DFT results

ωB97M(2)//PBE0-D3(BJ) run on gas-phase reaction Rh(EtCp)(cod) → Rh(cyclo[C(CH2)CHCHCHCH])(cod) + CH3, cod: 1,5-cyclooctadiene (remark: not checked against measurements) finished: reaction enthalpy at 298 K = 339.2 kJ/mol
PW6B95-D3(BJ)//ωB97X-D3(BJ) run on Ni(CO)₃ + N₂O → NiO(CO)₃ + N₂ (O transfer, gas phase) (remark: the same calculation in ωB97M-V missed its lab check on transition metals' reaction enthalpies; a species has a lower, rearranged form) finished: reaction enthalpy at 298 K = 0.9 kJ/mol
PBE0-D3(BJ) run on the gas-phase reaction ReO3(OiPr) → ReO3(OH) + propene (remark: not checked against measurements) finished: reaction enthalpy at 298 K = 92.1 kJ/mol, reaction entropy at 298 K and 1 bar = 179 J/(mol K)
CCSD(T)//PBE0-D3(BJ) run on gas-phase reaction TeH(OEt) → Te + EtOH (remark: not checked against measurements; spin-orbit coupling is treated only roughly) finished: reaction enthalpy at 298 K = 42.2 kJ/mol
PBE0-D3(BJ)//ωB97X-D3(BJ) run on gas-phase reaction HCl + Si(NH2)3 → H + SiCl(NH2)3, second reactant: a molecular model of a K centre, which is a threefold Si with an unpaired electron; surface modeled: silicon nitride (remark: not checked against measurements) finished: reaction enthalpy at 298 K = -67.0 kJ/mol
ωB97M-V//PBE0-D3(BJ) run on gas-phase reaction MoCl3 → MoCl2 + Cl finished: reaction enthalpy at 298 K = 383.2 kJ/mol
r²SCAN-D4//PBE0-D3(BJ) run on gas-phase reaction RuOF4 → RuOF3 + F (remark: not checked against measurements) finished: reaction enthalpy at 298 K = 326.0 kJ/mol
RPBE//PBE0-D3(BJ) run on the gas-phase reaction PtO2 → Pt + O2 (remark: not checked against measurements; spin-orbit coupling is treated only roughly; a ground state's spin is unsure) finished: reaction enthalpy at 298 K = 340.5 kJ/mol